TaNbV3 (Cm), at 12 GPa / SevenNet-0 (machine-learned potential) / lowest optical-branch frequency at the BZ center (negative for an imaginary mode): 94.13 1/cm